HSE06 ΔSCF on r2SCAN geometries gives the boron-fluorine pair (B_Si–F_O) in α-quartz SiO2 in #154 (charge 0, atom: F with 1 Si at 1.59 Å, part of the defect) (remark: such values missed their lab check, which had only other elements) a F 1s core-level binding energy shift relative to substitutional F on the O site in charge state +1 of -3.65 eV.
PBEsol ΔSCF on r2SCAN+rVV10 geometries gives an F atom (in C5HF6O2, which has no bond to the surface; bonded to C; one of 6 alike) of reacted hexafluoroacetylacetone (enol) (split into C5HF6O2 (with no bond to the surface) and H (on O)) on surface-hydroxylated (0001) α-Al2O3 (areal density of bridging OH = 15.3 nm⁻²) (adsorbed at an areal density of 0.73/nm²) (remark: not checked against measurements; other products may be lower) a F 1s core-level shift vs. C-bonded F lying 1.35 Å from its non-hydrogen neighbour in gaseous Hhfac of -1.91 eV.